Simulation summary

formula, system, functional, remark, Al 2p3/2 core-electron binding energy (CEBE) from the adsorbate-free substrate's vacuum level on a scale anchored to one measured line [eV]
amorphous Al2O3 with a surface OH density of 7.2 nm⁻², "Al atom (in C2H6Al; bonded to 2 C, and to 2 O of the surface) of reacted AlMe3 (split into C2H6Al (on O) and CH3 (on Al)), 0.90 nm⁻² coverage", PBEsol ΔSCF on r2SCAN+rVV10 geometries, "its lab check passed, but had no case like this; one small patch, and a learned potential made the glass; the surface is metastable, as it has a lower form; its calibration, in a metal, may not carry over; other products may be lower", 78.19